Simulation summary

Al/H co-substituted polar orthorhombic Hf₀.₅Zr₀.₅O₂, Al at 3.12% of the cation sublattice and H at 1.56% of the anion sublattice (stress-free, one quasi-random Zr16Hf15AlO63H cell, uniform polarization reversal with oxygen crossing the cation planes, through Pbcm) was studied in r²SCAN+rVV10, where its mean travel of the anions relative to the cations equals 0.713 Å and its effective charge of an anion over its travel equals -2.03 e.
polar orthorhombic (Pca21) Hf0.5Zr0.5O2 ((101) film at +2% biaxial strain, one quasi-random Hf16Zr16O64 cell, uniform polarization reversal with the polar and spacer layers swapping roles) was studied in r²SCAN+rVV10, where its mean travel of the anions relative to the cations equals 0.532 Å and its effective charge of an anion over its travel equals -1.93 e.
Within r²SCAN+rVV10, the polar Pca2₁ phase of ZrO₂ with 3.12 cat.% Si and 3.12 cat.% Ce (stress-free, one quasi-random Zr30SiCeO64 cell, uniform polarization reversal with the polar and spacer layers swapping roles) is found to have a mean travel of the anions relative to the cations of 0.502 Å and an effective charge of an anion over its travel of -1.95 e.
Within r²SCAN+rVV10, orthorhombic Pca21 ZrO₂ in which Al takes 12.5% of the metal sites by filling one adjacent metal plane after another normal to the a axis and 3.12% of the O atoms are removed to balance the charge (stress-free, Zr28Al4O62 cell, uniform polarization reversal with oxygen crossing the cation planes, through Pbcm) (remark: the polar phase is strongly distorted) is found to have a mean travel of the anions relative to the cations of 0.876 Å and an effective charge of an anion over its travel of -2.01 e.
Within r²SCAN+rVV10, polar Pca2₁ ZrO₂ containing Sc on 12.5% of cation sites together with compensating O-site vacancies on 3.12% of O sites ((001) film at -2% biaxial strain, one quasi-random Zr28Sc4O62 cell, uniform polarization reversal through the tetragonal structure) (remark: the polar phase is strongly distorted) is found to have a mean travel of the anions relative to the cations of 0.389 Å and an effective charge of an anion over its travel of -2.07 e.
Within r²SCAN+rVV10, polar Pca2₁ HfO₂ containing Mg on 6.25% of cation sites together with compensating O-site vacancies on 3.12% of O sites ((111) film at -2% biaxial strain, one quasi-random Hf30Mg2O62 cell, uniform polarization reversal with oxygen crossing the cation planes, through Pbcm) is found to have a mean travel of the anions relative to the cations of 0.714 Å and an effective charge of an anion over its travel of -2.00 e.
Within r²SCAN+rVV10, Al₀.₇₅Sc₀.₂₅N (wurtzite), Si content 6.25% of cation sites, compensating cation vacancies 2.08% of cation sites ((0001) film at 0% biaxial strain, one quasi-random Al32Sc12Si3N48 cell, uniform polarization reversal through the layered hexagonal structure) is found to have a mean travel of the anions relative to the cations of 1.079 Å and an effective charge of an anion over its travel of -3.01 e.
Within r²SCAN+rVV10, wurtzite GaN with 8.33% Sr and 8.33% Ge on the cation sublattice (stress-free, one quasi-random Ga40Sr4Ge4N48 cell, uniform polarization reversal through the layered hexagonal structure) is found to have a mean travel of the anions relative to the cations of 1.297 Å and an effective charge of an anion over its travel of -2.98 e.
ferroelectric orthorhombic HfO₂ (space group Pca21) with 3.12% of the anion sites occupied by N and 3.12% by H (stress-free, Hf32O60N2H2 cell, uniform polarization reversal with oxygen crossing the cation planes, through Pbcm) was studied in r²SCAN+rVV10, where its mean travel of the anions relative to the cations equals 0.700 Å and its effective charge of an anion over its travel equals -1.97 e.
Within r²SCAN+rVV10, polar orthorhombic (Pca21) Hf0.5Zr0.5O2 with Y on 12.5% of the cation sites and compensating vacancies on 3.12% of the O sites ((111) film at +2% biaxial strain, one quasi-random Hf14Zr14Y4O62 cell, uniform polarization reversal with oxygen crossing the cation planes, through Pbcm) (remark: the polar phase is strongly distorted) is found to have a mean travel of the anions relative to the cations of 0.825 Å and an effective charge of an anion over its travel of -2.01 e.
polar Pca2₁ HfO₂ containing Sr on 6.25% of cation sites together with compensating O-site vacancies on 3.12% of O sites ((111) film at -2% biaxial strain, one quasi-random Hf30Sr2O62 cell, uniform polarization reversal with oxygen crossing the cation planes, through Pbcm) was studied in r²SCAN+rVV10, where its mean travel of the anions relative to the cations equals 0.653 Å and its effective charge of an anion over its travel equals -2.03 e.